First-principles data

CaAl₃AmO₇ (space group P2₁, monoclinic); r2SCAN shifted to the HSE06 gap; refractive index at 589 nm nearly normal to the bc plane: 1.71; principal refractive index at 589 nm (axis inclined 4° to c): 1.72; real part of the refractive index for E ∥ b at 589 nm: 1.74
RbLiBiF₆ (space group P3̄1c, trigonal); r2SCAN shifted to the HSE06 gap; refractive index perpendicular to the c axis at 589 nm: 1.56; refractive index along the c axis at 589 nm: 1.53
Cs₃Pb₂I₂Cl₅ (space group I4/mmm, tetragonal); r2SCAN+rVV10 shifted to the HSE06 gap; refractive index perpendicular to the c axis at 589 nm: 1.99; refractive index along the c axis at 589 nm: 2.09
PbFCl-type SmOCl; r2SCAN shifted to the HSE06 gap; refractive index perpendicular to the c axis at 589 nm: 2.03; refractive index along the c axis at 589 nm: 1.99
Sr₃U₄N₉ (space group R3, rhombohedral); r2SCAN shifted to the HSE06 gap; refractive index perpendicular to the c axis at 589 nm: 3.10; refractive index along the c axis at 589 nm: 3.22
Li2CePN (space group I4/mcm); r2SCAN shifted to the HSE06 gap; refractive index perpendicular to the c axis at 589 nm: 3.42; refractive index along the c axis at 589 nm: 4.12
Mg₂PdF₈ (space group C2/m, monoclinic); r2SCAN shifted to the HSE06 gap; n(589 nm, E ⊥ ab): 1.62; real part of the refractive index for E ∥ b at 589 nm: 1.68; refractive index n along [100] at λ = 589 nm: 1.70
Fr₂Mn₃S₄ (space group Ibam, orthorhombic); r2SCAN+rVV10 shifted to the HSE06 gap; refractive index n along [100] at λ = 589 nm: 2.26; real part of the refractive index for E ∥ b at 589 nm: 2.26; refractive index along the c axis at 589 nm: 2.15